First-principles data

PET-OMAD-S+D3(BJ) (machine-learned potential) gives Cu2In2S3Se (C2) a volume of 20.9 A^3/atom.